Co4Si (space group #87), -1.5% uniaxial strain along [001]; r²SCAN; average Poisson strain: 0.559 %
Zn3CoN (space group #123), -1% uniaxial strain along [001]; r²SCAN; average Poisson strain: 0.347 %
GeSi4C4Sn (space group #82), +0.75% uniaxial strain along [001]; r²SCAN; average Poisson strain: -0.198 %
KHBr2 (space group #166), -2.4% uniaxial strain along [1-100]; HSE06; average Poisson strain: 0.844 %
Ag2Rh5 (space group #139), +2% uniaxial strain along [001]; r²SCAN; average Poisson strain: -0.570 %
FePt2Ni (space group #123), -0.75% uniaxial strain along [001]; r²SCAN; average Poisson strain: 0.271 %
Sn3S2Se4 (space group #156), +0.5% uniaxial strain along [0001]; r2SCAN+D3(BJ); average Poisson strain: -0.038 %
Cu2HgSnS4 (space group I-42m), -1% uniaxial strain along [110]; r²SCAN; average Poisson strain: 0.335 %
Ta2MoN3 (space group R32), +2% uniaxial strain along [0001]; r²SCAN; average Poisson strain: -0.453 %
NiSnO3 (space group #148), -1.5% uniaxial strain along [11-20]; HSE06; average Poisson strain: 0.505 %
Li2PbGeS4 (space group I-42m), -1.2% uniaxial strain along [001]; r²SCAN; average Poisson strain: 0.361 %
ordered Sn0.25Si0.75 (space group #156), -1% uniaxial strain along [0001]; r²SCAN; average Poisson strain: 0.152 %